Calculated properties

uncovered Ru(0001) surface, reaction MoCl3* → MoCl2* + Cl* (further dissociation; following MoCl5 → MoCl4* + Cl* and then MoCl4* → MoCl3* + Cl*; the grafted Mo is bonded to four Ru of the surface), 1.01 nm² simulation cell / r2SCAN+rVV10 (remark: other bonds change too) / Bader charge of the reacting Ru atom at the transition state: 0.08 e / Bader charge of the reacting Mo atom at the transition state: 1.07 e / Bader charge of the reacting Cl atom at the transition state: -0.53 e
BP (F-43m), intrinsic-type stacking fault on the (111) plane / LDA on r2SCAN geometries / fault energy: 43.3 mJ/m²
Al7GaN8 (Cm), Sb substitutional on Ga (Sb(Ga)), alloy with an ordered atomic arrangement / r²SCAN / distance from the Sb atom to its nearest neighbour, N (charge -2): 2.16 Å / displacement of the Sb atom from the lattice site (charge -2): 0.42 Å
W-doped Cu(100) (one substitutional dopant, site 3.6 Å below the surface) / rev-vdW-DF2 (remark: this method missed its lab check on pure metals) / substitution energy (W taken from solid W, Cu returned to solid Cu): 2.13 eV / segregation energy (from the like site 5.4 Å deep, negative if this site is favored): 0.12 eV
low-density amorphous InGaZnO4 (5.53 g/cm³), Ga atom (bonded to 4 O; 3.93 Å from the defect) at an O vacancy holding one H (charge -1; as H on metal; the missing O was bonded to 2 In and 1 Zn; nearest metals Zn at 1.7 Å, In at 1.7 Å, In at 2.3 Å, Zn at 3.2 Å and In at 3.3 Å) / HSE06 on r2SCAN geometries (remark: such values missed their lab check; a learned potential made the glass; metals trap two of the electrons, and in HSE06 such forms are almost never as stable as charge +1) / quadrupole coupling C_Q of ⁷¹Ga: 15.7 MHz
Al,F-codoped monoclinic Hf0.5Zr0.5O2 (P21/c) with Al on 3.12% of cation sites and F on 1.56% of anion sites, stress-free, Zr16Hf15AlO63F SQS supercell, one configuration / r2SCAN+rVV10 / effective coordination number of O: 3.4 / mean bond length of O: 2.124 Å / effective coordination number of F: 3.0 / mean bond length of F: 2.247 Å
sinoite (N2OSi2), Fe substitutional on Si (Fe(Si)), charge -1, spin 5/2, about C1 symmetry, nucleus: N with 2 Si at 1.67 to 1.68 Å and 1 Fe at 1.89 Å, 1.89 Å from the atom with the most spin / HSE / principal ¹⁴N hyperfine value (smallest in size): 2.62 MHz / principal ¹⁴N hyperfine value (middle in size): 4.29 MHz / principal ¹⁴N hyperfine value (largest in size): 5.86 MHz / core-polarization part of the isotropic ¹⁴N hyperfine coupling: -1.49 MHz
gas-phase dissociative electron attachment e⁻ + GaCl(OiPr) → GaCl⁻ + OiPr / ωB97M-V//ωB97X-D3(BJ) (remark: not checked against measurements) / thermochemical threshold energy at 0 K: 1.29 eV
reaction W((CH3)3CN)* → W(CH3C(CH2)(CH3)N)* + H* on W(110) / rev-vdW-DF2 (remark: this method missed its lab check; a bond is so stretched that an adsorbate may be little more than its pieces; a ligand is bound by another atom than usual; the barrier may be far too high, as the path may not begin at the reactant's lowest pose) / activation barrier from the adsorbed reactant: 1.26 eV
Pca2₁ HfO2 with Ga on 12.5% and Nb on 12.5% of the cation sites, stress-free, Hf24Ga4Nb4O64 SQS supercell, one configuration / r2SCAN+rVV10 / density: 9.463 g/cm³ / effective polar phonon frequency: 289 cm-1
2×1 reconstruction of the clean Si(001) surface, reaction NH3(g) → NH2* + H* (dissociative adsorption; NH2 goes to the Si atom and H to the Ge atom) at neighbouring atoms of two dimers in one row (bare Si and bare Ge), 2.36 nm² simulation cell / transition-state theory on r2SCAN+rVV10 (remark: this method missed its lab check on barriers; a state with two lone dangling bonds may have a lower, spin-polarized form; the adsorbed state is at another site) / log10 of the rate constant of crossing the barrier in s⁻¹ (from the adsorbed state, 400 °C): 5.3 / log10 of the rate constant of crossing the barrier in s⁻¹ (from the adsorbed state, 600 °C): 6.9 / log10 of the rate constant of crossing the barrier in s⁻¹ (from the adsorbed state, 800 °C): 7.9 / log10 of the rate constant of crossing the barrier in s⁻¹ (from the adsorbed state, 1000 °C): 8.7
amorphous HfO2 with 6.7 OH per nm², reaction O-[C3H9Si]* + Hf(NMe2)4 → O-Hf(NMe2)3* + [C3H9Si]NMe2 (Hf(NMe2)4 = tetrakis(dimethylamido)hafnium) at a full inhibitor layer of hexamethyldisilazane (bound by SiMe3(NHSiMe3) + H* → SiC3H9* + SiC3H11N; 2.5 per nm²), less one molecule per cell,, 1.19 nm² cell / HSE06-D3(BJ)//r2SCAN+rVV10 (remark: not checked against measurements; one patch of a glass that a learned potential made; other bonds change too) / reaction energy (from the separated reactants to the adsorbed products): -1.72 eV / reaction energy (from the separated reactants to the separated products): -0.68 eV
gas-phase reaction RuCl3 → RuCl2 + Cl / a collision-limit estimate on ωB97M-V//PBE0-D3(BJ) with Lindemann falloff (remark: not checked against measurements; spin-orbit coupling is treated only roughly) / log10 of an upper bound on the rate constant in s⁻¹ (300 °C, in 100 Pa of N2): -8.0
wz-AlN with a cation-site Sc concentration of 8.33%, (0001) film, in-plane biaxial strain -1%, a single quasi-random Al44Sc4N48 configuration / GGA-PBEsol (remark: the same calculation in HSE06 missed its lab check) / calculated band gap (counting any defect levels): 4.2 eV
the gas-phase protolysis ZrF4 + HCOOH → Zr(HCOO)F3 + HF / transition-state theory with Eckart tunneling on ωB97M-V//ωB97X-D3(BJ) (remark: this method missed its lab check on rates; overstated, as the saddle lies below the reactants) / log10 of the rate constant in cm³ molecule⁻¹ s⁻¹ (100 °C, high-pressure limit): -12.8 / log10 of the rate constant in cm³ molecule⁻¹ s⁻¹ (200 °C, high-pressure limit): -13.0 / log10 of the rate constant in cm³ molecule⁻¹ s⁻¹ (300 °C, high-pressure limit): -13.1 / log10 of the rate constant in cm³ molecule⁻¹ s⁻¹ (400 °C, high-pressure limit): -13.2
single Co atom adsorbed at the B step edge (triangular microfacet) of Al(111) / RPBE (remark: the adatom is metastable, as it's lower once it enters or rearranges the surface) / energy at the step's foot relative to the terrace: -1.168 eV
Si3Ge (P-4m2) with P on 4.17% of the Si sites (1.5×10²¹ cm⁻³), ordered alloy, periodic array of neutral dopants, site beside 4 Si, at the undoped r2SCAN lattice, site symmetry -42m, no spin-orbit coupling / TASK on r2SCAN geometries (remark: not checked against measurements; another form is close in energy, and other methods may prefer it) / Fermi level above the conduction band edge (undoped host with as many electrons in rigid bands): 0.611 eV / density of states at the Fermi level (undoped host with as many electrons in rigid bands): 6.1e+21 per eV per cm³
zinc-blende AsGa, Cr substitutional on Ga (Cr(Ga)), overall spin moment 2 μB when the defect charge is +1, 3 μB when it is 0 / HSE (remark: may be a broken-symmetry spin state) / mass-weighted displacement ΔQ between the charge states (+1/0): 2.68 amu^½ Å / largest displacement of an atom between the charge states (+1/0): 0.14 Å
β-N4Si3, Pt substitutional on Si (Pt(Si)), overall spin moment 1 μB when the defect charge is +1, 0 μB when it is 0 / r²SCAN (remark: such values missed their lab check) / emission width at 0 K (electron capture at charge +1): 0.47 eV
initially bare TiN(100), then modified (N replaced by 2 O: 2.8 per nm²), recoil ejection of TiO from the surface, kick along the outward normal to the group TiO as a whole, which has 3 Ti-N and 2 Ti-O bonds to the surface and whose Ti lies 1.64 Å below the highest atom, 0.71 nm² cell at 0 K, one trajectory after a recoil of 6.981 eV / r2SCAN molecular dynamics / force pulling the TiO back (at 13.03 fs): 3.29 eV/Å / force pulling the TiO back (at 24.05 fs): 3.57 eV/Å / force pulling the TiO back (at 40.03 fs): 2.93 eV/Å / force pulling the TiO back (at 59.68 fs): 1.63 eV/Å / force pulling the TiO back (at 84.94 fs): 0.80 eV/Å / force pulling the TiO back (at 115.82 fs): 0.45 eV/Å
tetragonal (P42/nmc) ZrO2 with Ge on 12.5% of the cation sites, with the dopants filling adjacent cation planes in turn, normal to the polar phase's c axis, stress-free, Zr28Ge4O64 cell / GGA-PBEsol (remark: the same calculation in r2SCAN+rVV10 missed its lab check) / mean static permittivity (at fixed strain): 35.2 / lowest principal static permittivity (at fixed strain): 20.9 / middle principal static permittivity (at fixed strain): 41.5 / highest principal static permittivity (at fixed strain): 43.2
CH3CHC(O)CHCCC on the (211) surface of iridium / optB88-vdW//rev-vdW-DF2 (remark: the same calculation in rev-vdW-DF2 missed its lab check) / formation energy (against CH4(g), H2O(g) and H2(g)): 7.00 eV
Al(dmap)I2 adsorbed on Al-terminated θ-CuAl2(001), dmap: 1-dimethylamino-2-propoxide / rev-vdW-DF2 (remark: some starts fell apart, so it may be short-lived) / zero-point energy change on adsorption: 0.01 eV / net Bader charge on the adsorbate: -0.98 e / work function change on adsorption (one adsorbate per 1.83 nm²): -0.64 eV / highest harmonic wavenumber of the adsorbate: 3058 cm-1
antiparallel bilayer of InSe in AbbA CbbC stacking, registry given bottom first, anions in caps / LDA (remark: not checked against measurements) / energy relative to AbbA BaaB stacking: -7.76 meV per unit cell / interlayer spacing between the facing atomic planes: 2.791 Å / interlayer shear mode of rigid layers: 16.1 cm-1 / interlayer breathing mode of rigid layers: 23.4 cm-1
amorphous In-Ga-Zn oxide (In:Ga:Zn = 1:3:6), O atom (neighbours Ga at 1.80 Å (which has 4 O), Zn at 1.93 Å (4 O), Zn at 1.99 Å (4 O); 3.05 Å from the defect) at interstitial H (charge -1; as H on metal; nearest metals Ga at 1.6 Å, Zn at 2.0 Å, Zn at 2.1 Å, Zn at 3.2 Å and Zn at 3.3 Å) / LAK on r2SCAN geometries (remark: such values missed their lab check; a learned potential made the glass; usually not the lowest form at this charge) / quadrupole coupling C_Q of ¹⁷O: 4.49 MHz / field-gradient asymmetry η: 0.77
bare Co(0001) slab, reaction MoO2Cl2 → MoOCl2* + O* at a full inhibitor layer of butanethiol (bound by BuSH → C4H9S* + ½ H2; 6.1 per nm²), 1.47 nm² supercell, gas pressure 10 Pa / transition-state theory on r2SCAN+rVV10 (remark: not checked against measurements; from a constrained structure, not a true saddle; the inhibitors move aside, over an unknown barrier; the top may be a constrained point on the way into the layer; with estimated vibrations) / Arrhenius activation energy of the reaction from the adsorbed state (400 °C): 2.43 eV / log10 of the prefactor of the reaction from the adsorbed state in s⁻¹ (400 °C): 12.8 / log10 of the rate constant of the reaction from the adsorbed state in s⁻¹ (400 °C): -5.4 / log10 of the reverse rate constant in s⁻¹ (400 °C): -0.8 / log10 of the forward rate per site in s⁻¹, ignoring the reverse reaction (400 °C): -14.7
reaction [Ru(H2O)6]²⁺ + C5H7O2⁻ ⇌ [Ru(C5H7O2)(H2O)4]⁺ + 2 H2O in aqueous solution, ligand, in any protonation state: acetylacetonate / PBE0-D3(BJ)/SMD//B3LYP-D4 with no outer waters (remark: the same calculation in ωB97M-V/SMD missed its lab check; the method's mean absolute error on like measurements is 8.8 log units; a structure keeps a stray imaginary mode) / log10 of the binding constant at 25 °C: 20.7
AlCTi2 (P63/mmc), Ag substitutional on Ti (Ag(Ti)) / RPBE on r2SCAN geometries (remark: not checked against measurements) / solution energy (against bulk Ag and bulk Ti): 3.54 eV
reaction Ti(CH3)(Cp)* → Ti(CH3)* + (Cp)* on Si-terminated C49-TiSi2(021) (axes a < c < b) / rev-vdW-DF2 (remark: a much lower path may exist; DFT didn't follow the whole path) / Ti-C distance in the transition state (breaking bond): 2.67 Å / magnitude of the transition state's imaginary frequency (rigid slab): 52 cm-1 / net Bader charge on the adsorbate in the transition state: 0.27 e / zero-point correction to the forward barrier: -0.13 eV
gas-phase atomization of NbH to Nb + H / PBE0-D3(BJ)//ωB97X-D3(BJ) (remark: not checked against measurements) / bond dissociation energy at 0 K: 2.55 eV
bixbyite In2O3 (Ia-3), N interstitial (N(i)), global-minimum configuration found for each charge state / HSE (remark: not checked against measurements) / lowest principal value of the elastic dipole (positive if it expands the crystal) (charge +3, Fermi level at the valence band top): 16.3 eV / middle principal value of the elastic dipole (positive if it expands the crystal) (charge +3, Fermi level at the valence band top): 19.3 eV / highest principal value of the elastic dipole (positive if it expands the crystal) (charge +3, Fermi level at the valence band top): 21.4 eV
adsorbed aluminum cluster of 4 atoms on clean distorted cubic TaN(100), lowest-energy structure lying parallel to the surface / GGA-PBEsol (remark: a soft, vacancy-free slab, unlike the real crystal) / shortest Al-Al distance within the cluster: 2.86 Å / shortest distance to a surface N atom: 1.94 Å / net Bader charge on the cluster: 1.99 e / net Hirshfeld spin moment on the cluster: 0.0 μB / adhesion energy against the free cluster frozen in this shape (positive if bound): 9.35 eV